Computed values

formula  space group  system  theory  ionisation energy [eV]
Al4PAs2Sb  P3m1  (11-20) surface, 4.1 Å film  r2SCAN  5.81